First-principles data

MoC (P$\bar{6}$m2, no. 187), vacancy-mediated Re diffusion, on Mo's site, paired with a vacancy of Mo by DFT (r2SCAN) (remark: a structure wasn't relaxed in its final electronic state) => Bader charge of Re (at the transition state) 1.00 e, magnetic moment of Re (at the transition state) 0.64 μB, relaxation volume (at the transition state) 1.7 Å³, shortest Re-C distance (at the transition state) 1.93 Å
substitutional Re on the Ti site in amorphous Ti$_{38}$B$_{25}$N$_{37}$, mean over sites by DFT (r2SCAN) (remark: a learned potential made the glass) => Bader charge of Re 0.77 e, Bader volume of Re 15.3 Å³, magnetic moment of Re 0 μB, distance from Re to its nearest atom 2.07 Å